| compound | symmetry | method | largest atomic moment [μB] | magnetisation [T] | size of the spin polarisation at Fermi level [%] | lead of parallel spins over the best other order [meV per magnetic atom] |
|---|---|---|---|---|---|---|
| Y8Ge5Se | I-4 | r²SCAN | 0.12 | 0.07 | 75 | 5 |
| IrO₅V | C2/c | r²SCAN+U | 0.29 | 0.00 | 0.00 | -4 |